Simulation summary

According to r2SCAN+rVV10//rev-vdW-DF2, the reaction CH3CO* → CH3C* + O* on Al/Cu-terminated η2-CuAl(001) (axes b < c < a) (remark: not checked against measurements) has a ΔE of reaction with adsorbates at infinite separation of -0.36 eV.
According to rev-vdW-DF2, the reaction Ir(Cp)* + O* → Ir(cyclo[CCHCHCHCH])* + OH* on Ir(100) (remark: this method puts whole depositions too far uphill; an adsorbate's ring lies on the surface, and has nearly left its metal) has a ΔE of reaction with adsorbates at infinite separation of 0.15 eV.
At the rev-vdW-DF2 level, the reaction SiCl2SiCl3* → SiCl3* + SiCl2* on Si/Ti-terminated C54-TiSi2(131) (axes a < b < c) (remark: not checked against measurements) shows a ΔE of reaction with adsorbates at infinite separation of -1.57 eV.
At the r2SCAN+rVV10 level, the ligand transfer F* + SiCl2(CH3)2 → Cl* + SiFCl(CH3)2, which hands Cl to a top Li atom (originally bonded to 5 F) on LiF(100) (1.18 nm² cell) (remark: not checked against measurements; the product has a lower form) shows a reaction energy from the separated reactants to the separated products of 1.51 eV and a desorption energy (E_des) of the gas-phase product of 1.12 eV.
At the optB88-vdW//rev-vdW-DF2 level, HF* + * → F* + H* on Co/Si-terminated CoSi₂(110), with * a surface site (remark: not checked against measurements) shows a ΔE of reaction with adsorbates at infinite separation of -1.27 eV.
According to rev-vdW-DF2, SiBr₃N(CH₃)₂* dissociation to SiBr₂N(CH₃)₂* and Br* on Mo/Si-terminated t-MoSi₂(110) (remark: not checked against measurements; an adsorbate has partly split) has a ΔE of reaction with adsorbates at infinite separation of -0.43 eV.
According to rev-vdW-DF2, BH₃(ads) → BH₂(ads) + H(ads) on Mo(110) at a N(CH₃)₂ precoverage of 2.7 nm⁻² (slab cell with a surface area of 1.12 nm²) (remark: not checked against measurements) has a ΔE of reaction with adsorbates at infinite separation of -0.27 eV.
According to RPBE//rev-vdW-DF2, the reaction CH3OH* → CH2OH* + H* on Ru(0001) precovered with 2.9 tmm per nm² (1.02 nm² cell, tmm: trimethylenemethane) (remark: not checked against measurements) has a ΔE of reaction with adsorbates at infinite separation of 1.38 eV.